First-principles data

CSe2 (Cmce) by optB88-vdW → energy relative to the Pbcn structure -12.10 meV/atom
rutile SnO2 (P42/mnm) by TPSS (remark: doubtful: it includes the strain energy of another functional's geometry) → energy relative to the Pbcn structure -15.32 meV/atom
rutile-type ZrO2 (P42/mnm) by LDA (remark: doubtful: it includes the strain energy of another functional's geometry) → energy relative to the Pbcn structure 27.21 meV/atom